First-principles data

When the recoil ejection of O from the surface of (111) surface of aluminum, initially bare, with 10.9 oxygen atoms added per square nanometer (O sitting 0.02 Å below the top atom, 3-fold coordinated to substrate Al, kicked straight out along the normal, lateral cell area 0.83 nm², 0 K) is calculated with r2SCAN, the mean length of its O–Al bonds with the surface prior to the kick is 1.79 Å, the q(O) of the kicked atom (Bader partitioning, before recoil) is -1.71 e and the mean Bader charge on the bonded Al neighbors before the kick is 1.77 e.